Simulation summary

With Meep, on r2SCAN, we obtain for Ba3TaO6 (space group C2/m) a wire-grid polarisation extinction ratio for 365 nm light of 0.1 dB and a wire-grid polarizer transmittance at 365 nm of 96 %. With r2SCANh, we obtain for Ag<sub>2</sub>GeHgS<sub>3</sub>Te (space group P1) a computed band-gap energy of 1.32 eV. Calculations on Al<sub>2</sub>Ge<sub>2</sub>O<sub>7</sub> (space group C2/c) (temperature: 300, mass of: O, mass: 73.0) with Boltzmann equation in the hybrid HSE06, with O's mass set to 73 yield a ⟨κ<sub>l</sub>⟩ (300 K, BTE, HSE06, one element assigned a different mass) of 6.56 W m⁻¹ K⁻¹, a lattice thermal conductivity along the most conductive direction at room temperature from the Boltzmann transport equation (HSE06, atomic mass of one element changed) of 7.06 W m⁻¹ K⁻¹, a phonon thermal conductivity κ<sub>ph</sub> in the lowest-κ direction at room temperature, from the Boltzmann equation with the HSE06 hybrid functional and a modified mass for one element of 6.07 W m⁻¹ K⁻¹, a κ<sub>L</sub>,max/κ<sub>L</sub>,min at room temperature (HSE06 phonon BTE, mass of one element altered) of 1.16, an average κ<sub>L</sub> without isotope scattering at room temperature (HSE06 BTE, one element's mass modified) of 6.60 W m⁻¹ K⁻¹ and a mean relative phonon linewidth at room temperature (BTE, HSE06, one element's mass changed) of 1.12 %. With HSE06, we obtain for cesium tellurite (space group P321) a computed band-gap energy of 4.76 eV.